Computed values

r2SCAN run on a-InGaO (In:Ga = 2:1), O atom (bonded to 3 In and 1 Ga; 3.92 Å from the defect) at interstitial H (charge +1; as a hydroxyl; nearest metals In at 2.6 Å, In at 2.8 Å, In at 2.8 Å, Ga at 3.3 Å and In at 3.6 Å) (remark: not checked against measurements; a learned potential made the glass; without the cell's charged background, about 0.2 eV higher per unit of positive charge; with the core hole its sign may differ) finished: initial-state O 1s binding energy relative to the average for oxygen in the defect-free film = 0.02 eV, initial-state O 1s core-level binding energy shift relative to the same atom in the defect-free structure = 0.04 eV
LAK on r²SCAN geometries run on a-GaZnO (Ga:Zn = 5:1), O atom (bonded to 2 Ga; to 3 Ga without the defect; 3.48 Å from the defect) at interstitial H (charge -1; as a hydroxyl; nearest metals Zn at 2.3 Å, Ga at 2.3 Å, Ga at 2.4 Å, Ga at 2.7 Å and Ga at 3.0 Å) (remark: such values missed their lab check; a learned potential made the glass; metals trap two of the electrons; includes a lasting rearrangement of the glass) finished: ¹⁷O C_Q = -5.38 MHz
ωB97X-D3(BJ) run on transition state of the gas-phase protolysis Si(CH3)3(N(CH3)2) + CH3CH2OH → Si(CH3)2(N(CH3)2)(OCH2CH3) + CH4, on the singlet potential energy surface finished: modulus of the imaginary frequency ω‡ = 923 cm-1, net charge of the first reactant fragment from Hirshfeld population analysis = -0.08 e
HSE06-D3(BJ)//r²SCAN+rVV10 run on hydroxylated α-Al2O3(0001), with 15.3 bridging OH per nm², reaction O-Al(OMe)2* + H2O → O-Al(OH)(OMe)* + MeOH (co-reactant's ligand exchange; following O-H* + Al(OMe)3 → O-Al(OMe)2* + MeOH; the grafted Al is bonded to one O and two OH of the surface), periodic cell with a 1.37 nm² cross section (remark: r2SCAN+rVV10 missed its lab check on barriers) finished: E_a (from the adsorbed state) = 0.40 eV, relative energy of the TS (separated reactants = 0) = -0.23 eV, ΔE‡_rev (adsorbed products → TS) = 0.09 eV, overall kinetic barrier (largest E_later − E_earlier over all pairs of states, counting desorption) = 0.70 eV
r²SCAN+rVV10 run on amorphous SiOCN (hydrogen content 11 at.%, cell composition Si40O40N18C10H14), reaction Si-O + H2S → Si-SH + H-O of one molecule with one Si-O bond, Si–O scission at a site chosen as representative, 1.61 Å bond, target Si bound to 2 O, 1 N and 1 C, leaving-group O shared by 2 Si with a bridging angle of 152° (remark: the glass is a bond-switching model; the attacked bond doesn't fully break) finished: calculated Γ-point band gap of the cell at the transition state = 4.00 eV, calculated Γ–Γ gap of the periodic cell in the product configuration = 3.89 eV
r²SCAN+rVV10 run on bare molybdenum (110) substrate, gain peak (mostly the wag of CH2 bonded to C and three Mo) in the infrared difference spectrum (after less before, reacting groups only, field normal to the surface, 20 cm-1 line width) of the step ZnEt2 → ZnEt* + Et*, lateral cell size 1.1 nm² (remark: such values missed their lab check in r2SCAN+rVV10; the product may have lower forms) finished: ω_harm = 1194 cm-1
HSE06 on r²SCAN geometries run on a-InGaZnO4 cooled at a rate of 270 × 10¹² K/s, Zn atom (neighbours O at 1.94, 2.07 and 2.08 Å; nearest metal In at 2.82 Å; 1.66 Å from the defect) with the most spin in its sphere at an O vacancy with one H 3.0 Å away (charge 0; as H on metal; the missing O was bonded to 1 In, 1 Ga and 1 Zn; the metals nearest to the vacant site are Zn at 1.7 Å, In at 2.1 Å, Ga at 2.5 Å, Zn at 3.2 Å and Zn at 3.5 Å) (remark: not checked against measurements; a learned potential made the glass; the isotropic part lacks core polarization; this form is never the stable one in HSE06) finished: A_iso(⁶⁷Zn) = 407 MHz, ⁶⁷Zn hyperfine tensor eigenvalue closest to zero = 396 MHz, intermediate-magnitude principal component of the zinc-67 hyperfine interaction = 397 MHz, largest-magnitude principal component of the zinc-67 hyperfine interaction = 428 MHz
HSE06 run on Si vacancy near the Si3N4/Si(001) interface, 1.2 Å from interface 1 into the Si, bonds to 2 N and 2 Si (remark: one site in one model; the defect moves or rebonds away from this site; includes a wider rearrangement of the stack; its rebonding leaves an atom further out short of a bond; this method missed its lab check) finished: effective correlation energy U_eff at charge state -1 = 0.57 eV
r2SCAN run on amorphous Ga2O3 (a-Ga2O3), Ga atom (bonded to 4 O; 2.90 Å from the defect) at interstitial H (charge -1; as H on metal; nearest metals Ga at 1.6 Å, Ga at 2.8 Å, Ga at 2.9 Å, Ga at 3.0 Å and Ga at 3.2 Å) (remark: not checked against measurements; a learned potential made the glass; usually not the lowest form at this charge; without the cell's charged background, about 0.2 eV higher per unit of positive charge; with the core hole its sign may differ) finished: initial-state Ga 1s binding energy relative to the average for gallium in the defect-free film = 0.14 eV, initial-state Ga 1s core-level binding energy shift relative to the same atom in the defect-free structure = -0.23 eV
PBEsol ΔSCF on r²SCAN+rVV10 geometries run on bare monoclinic-phase HfO2 (001) substrate, surface Hf atom (bonded to 6 O, and to F of the adsorbate; 1.1 Å below the adsorbate-free surface's top heavy atom) beside intact adsorbed SiF4, adsorbed at an areal density of 0.95/nm² (remark: its lab check passed, but had no case like this; the surface is metastable, as it has a lower form; at best metastable, as a reacted form is lower; a bond of the surface opens; less sure for a transition metal in a compound) finished: ΔE_B(Hf 4f7/2) relative to the substrate line = 0.29 eV
HSE06 run on diamond cubic silicon, In_Si–Co_i, charge 0, spin 1, about C3v symmetry, nucleus: Si with 4 Si at 2.35 to 2.36 Å, 4.52 Å from the atom with the most spin, mean of 3 alike (remark: the isotropic part lacks core polarization) finished: ²⁹Si principal hyperfine coupling constant (smallest in magnitude) = -3.42 MHz, ²⁹Si principal hyperfine coupling constant (intermediate in magnitude) = -3.55 MHz, largest-magnitude principal value of the ²⁹Si hyperfine tensor = -4.86 MHz
optB88-vdW//rev-vdW-DF2 run on reaction SiHCl3* → SiCl3* + H* on Si-terminated tetragonal MoSi2(112) precovered with 8.1 CO per nm², simulation cell of 1.24 nm² in the surface plane (remark: the same calculation in rev-vdW-DF2 missed its lab check on clean surfaces' barriers; the surface itself rearranges; the layer rearranges into a lower form than its reference; an adsorbed state may be short-lived; the layer has a lower arrangement that the search missed; counts from the reactant's rearranged layer; the top may be too high, as its layer is in a higher form than the reactant's; may include a further rebuilding of the surface; only an estimate, as no saddle converged) finished: forward activation barrier from the adsorbed reactant = 0.72 eV
ωB97M-V//ωB97X-D3(BJ) run on gas-phase ligand exchange TaH3Cp2 + SiH2Cl2 → TaH2Cp2Cl + SiH3Cl (remark: not checked against measurements) finished: molar reaction enthalpy Δ_rH at T = 298 K = 9.5 kJ mol⁻¹, Gibbs free energy of reaction at 100 °C and 1 bar = 9.6 kJ mol⁻¹, Gibbs free energy of reaction at 200 °C and 1 bar = 9.8 kJ mol⁻¹, Gibbs free energy of reaction at 300 °C and 1 bar = 10.1 kJ mol⁻¹, Gibbs free energy of reaction at 400 °C and 1 bar = 10.3 kJ mol⁻¹
r²SCAN on HSE06 geometries run on rock-salt magnesium oxide, point defect Au_Mg, charge +1, spin 1, about Oh symmetry, nucleus: Mg with 6 O at 2.06 to 2.10 Å, 4.26 Å from the atom with the most spin, mean of 6 alike (remark: the isotropic part lacks core polarization) finished: isotropic hyperfine constant a(²⁵Mg) = -1.60 MHz, axial component b of the ²⁵Mg hyperfine tensor (A_∥ = A_iso + 2b) = -0.31 MHz
r2SCAN run on TiO2 (titanium dioxide) [I4_1/amd], anatase, (001)[010] shear, remaining stresses relaxed to zero (remark: not checked against measurements; in r2SCAN an instability sets in before the peak) finished: critical engineering shear strain at the stress peak = 24.5 %
harmonic transition-state theory on RPBE//rev-vdW-DF2 run on chd(ads) → cyclo[CH2CHCHCHCHCH](ads) + H(ads) on F-precovered Rh(111) (9.9 F per nm²), 1.01 nm² cell, chd: 1,3-cyclohexadiene (remark: may be too fast, as any rise to the separated fragments isn't counted) finished: log10(k_f/s⁻¹) at 200 °C = 12.3, log10(k_f/s⁻¹) at 300 °C = 12.5, log10(k_f/s⁻¹) at 400 °C = 12.6
PBEsol run on α-cristobalite SiO2(101) with 4.9 single silanols per nm², band of the bend of OH bonded to Ru (mixed with the torsion of OH bonded to Si; one mode per cell) at the reacting site after the step O-Ru(C5H5)(CO)2* + H2O → O-Ru(OH)(CO)2* + CpH (earlier: RuCpEt(CO)2 binds at O-H and loses Et as C2H6), 1.6 nm² cell (remark: such values missed their lab check in r2SCAN+rVV10; the product may have lower forms) finished: ω_harm = 819 cm-1
r²SCAN+rVV10 run on β-Si3N4(0001) with NH2 and NH coverages of 6.0 and 6.0 nm⁻², band of the antisymmetric N-H stretch of NH2 bonded to Si (one mode per cell) at the reacting site after the step N-H* + Hf(NEtMe)4 → N-Hf(NEtMe)3* + HNEtMe, lateral cell size 1.5 nm² (remark: such values missed their lab check in r2SCAN+rVV10; the product may have lower forms) finished: ω_harm = 3569 cm-1, anharmonic vibrational frequency in the Morse approximation = 3410 cm-1, harmonic freq. (deuterated, H → D) = 2628 cm-1
rev-vdW-DF2 run on Cu(hfac)(vtms) adsorbed on Al-terminated θ-CuAl2(001) precovered with 1.6 hfac per nm², 1.83 nm² cell, hfac: hexafluoroacetylacetonate, vtms: vinyltrimethylsilane, SiC5H12 (remark: the surface itself rearranges; the layer rearranges into a higher form than its reference, and a lower one may exist) finished: Bader charge on the adsorbate (net) = -2.32 e, Δφ on adsorption = -0.42 eV, largest harmonic frequency of the adsorbed species = 3099 cm-1
r2SCAN run on wurtzite zinc oxide [P6_3mc], N_O–S_O, minimum-energy configuration at every charge state (remark: its two charges lie on unlike sites or axes; not checked against measurements) finished: trap level E_t − E_v (0/-) = 0.89 eV, d(E_T − E_V)/dp, 0/-1 level = -1 meV/GPa, ∂(E_CBM − ε(0/-1))/∂P = 11 meV/GPa
rev-vdW-DF2 run on γ-TiAl(110), Al termination, with F in a subsurface interstitial site, indices of the four-atom cell, the most weakly bound atom of an adsorbed layer of 4.4 F atoms/nm² (3 per cell), with the others left on the surface, most stable site 2.15 to 5 Å deep (remark: this method missed its lab check on pure metals) finished: energy relative to the adsorbed state F* = 2.51 eV
CCSD(T)//ωB97X-D3(BJ) run on gaseous PhNMe2, name: N,N-dimethylaniline finished: first vertical ionization energy = 7.38 eV, IE_ad = 7.19 eV
HSE06 run on 4H-SiC [P63mc], Sc on Si's site next to Si on C's site, 4H polytype, charge 0, spin 1/2, on the quasi-cubic site of C and the quasi-cubic site of Si, about C3v symmetry, nucleus: C with 4 Si at 1.96 to 1.99 Å and 1 Sc at 2.28 Å, 4.81 Å from the atom with the most spin finished: ¹³C isotropic hyperfine parameter a_iso = -0.27 MHz, anisotropic ¹³C HFC A_aniso (A∥ = A_iso + 2A_aniso) = 1.43 MHz, site spin magnetisation (Voronoi-cell integration) = 0.009 electrons, integrated p spin density inside the atomic PAW sphere = 0.004 electrons
PBEsol on r²SCAN geometries run on TaN [P-62m], dissolved Al, rich limits set by the pure elements or spontaneous vacancies, ignoring other compounds (remark: the same calculation in r2SCAN missed its lab check; may not be converged with the cell's size; this route is in doubt) finished: equilibrium activation energy for diffusion by the Ta vacancy mechanism, relative to its most stable site (Ta-rich limit) = 7.13 eV, Q (V_Ta mechanism, equilibrium, N-rich, from the most stable site) = 4.45 eV